First-principles data

We ran r2SCAN+rVV10 with HSE06 band edges on the cubic SrN2O6(100)/trigonal Sm2O2S(01-11) heterointerface (remark: 4f levels left out) and found that its VBO (SrN2O6 relative to Sm2O2S) is -3.16 eV and its CBO (SrN2O6 relative to Sm2O2S) is -1.31 eV. We ran r2SCAN+rVV10 with HSE06 band edges on the monoclinic La2Si2O7(001)/hexagonal BeO(10-10) heterointerface and found that its VBO (La2Si2O7 relative to BeO) is -0.07 eV and its CBO (La2Si2O7 relative to BeO) is -2.71 eV. When the tetragonal HfSiO4(101)/tetragonal ZrO2(100) heterointerface is calculated with r2SCAN+rVV10 with HSE06 band edges, the VBO (HfSiO4 relative to ZrO2) is 0.01 eV and the CBO (HfSiO4 relative to ZrO2) is 1.60 eV. We ran r2SCAN+rVV10 with HSE06 band edges on the TiO2(100) [P4_2/mnm]/rhombohedral BiAlO3(11-20) heterointerface and found that its VBO (TiO2 relative to BiAlO3) is -0.12 eV.